compound; case; functional; remark; result
Y on Al's site in a stack of amorphous Al2O3 between Mo(110) electrodes with 6.2 more O per nm²; 8.5 Å from the electrode's outer plane at interface 2, in the amorphous Al2O3, at a site bonded to 4 O, 8.9×10¹³ per cm²; DFT (r2SCAN); "one site in one model; the defect moves or rebonds away from this site"; "q at E_F of the electrode 0.00 e; defect-induced gain in Bader electrons of the electrode 0.07; net atomic charge of Y from Bader analysis 2.21 e; length of the shortest bond formed by the Y atom, with O 2.040 Å"
Al on Hf's site in a stack of monoclinic HfO2(010) between TiN(001) electrodes with 3.7 more O per nm²; 8.4 Å from the electrode's outer plane at interface 1, in the monoclinic HfO2, at a site bonded to 7 O, 9.4×10¹³ per cm²; LAK; one site in one model; "q at E_F of the electrode -1 e; defect-induced gain in Bader electrons of the electrode -0.48; net atomic charge of Al from Bader analysis 2.60 e"
interstitial N in a stack of monoclinic HfO2(010) between Mo(110) electrodes with 5.6 more O per nm²; 10.3 Å from the electrode's outer plane at interface 2, in the monoclinic HfO2, 9.4×10¹³ per cm²; LAK; one site in one model; "q at E_F of the electrode -1 e; defect-induced gain in Bader electrons of the electrode -0.39; net atomic charge of N from Bader analysis -0.98 e"